Relaxed structures from a DFT study of the gas-phase protolysis SiH(N(CH3)2)3 + N2H4 → SiH(N(CH3)2)2(NHNH2) + HN(CH3)2

They can include metastable forms and fragments. Learned potentials proposed many of the starting structures.

A free molecule (4 C, 16 H, 4 N and 1 Si atoms, singlet), relaxed in ωB97X-D3(BJ):
25
pbc="F F F"
C -0.571 1.725 1.934
H -0.612 1.559 3.028
H 0.341 2.299 1.716
H -1.449 2.343 1.663
N -0.568 0.475 1.199
C -1.712 -0.363 1.502
H -1.779 -0.586 2.585
H -2.658 0.129 1.207
H -1.642 -1.319 0.964
Si 0.827 -0.134 0.406
H 1.785 -0.938 1.218
N 1.759 1.226 -0.083
H 2.753 1.295 0.054
N 1.289 2.195 -1.007
H 0.521 2.71 -0.588
H 0.93 1.733 -1.837
N 0.251 -1.184 -0.825
C 1.058 -2.282 -1.316
H 1.872 -2.507 -0.609
H 1.516 -2.06 -2.3
H 0.451 -3.199 -1.431
C -0.859 -0.847 -1.692
H -0.522 -0.586 -2.716
H -1.566 -1.694 -1.787
H -1.414 0.012 -1.287
